Computed values

Within GGA-PBEsol, orthorhombic TiSi (Cmcm, No. 63) is found to have a resistivity at 300 K of a square wire 8 nm wide of 36.7 μΩ cm.
Within GGA-PBEsol, AlB2-type BaGa₂ (P6/mmm, No. 191) is found to have a resistivity at 300 K of a square wire 8 nm wide of 118.9 μΩ cm.
Within GGA-PBEsol, cubic PdBe₄Zn (F4̄3m, No. 216) is found to have a resistivity at 300 K of a square wire 8 nm wide of 37.4 μΩ cm.
Ca3Rh4Ge4 (I-43m) was studied in GGA-PBEsol, where its resistivity at 300 K of a square wire 8 nm wide equals 91.9 μΩ cm.
hexagonal Ba₂Cu₂I (P6̄m2, No. 187) was studied in GGA-PBEsol, where its resistivity at 300 K of a square wire 8 nm wide equals 52.1 μΩ cm.
Within GGA-PBEsol, NiAs-type TiSb (P6₃/mmc, No. 194) is found to have a resistivity at 300 K of a square wire 8 nm wide of 32.2 μΩ cm.
Within GGA-PBEsol, hexagonal Sc₂NSe (P6₃/mmc, No. 194) is found to have a resistivity at 300 K of a square wire 8 nm wide of 28.2 μΩ cm.
TaIr2Zn (I4/mmm) was studied in GGA-PBEsol, where its resistivity at 300 K of a square wire 8 nm wide equals 6.4 μΩ cm.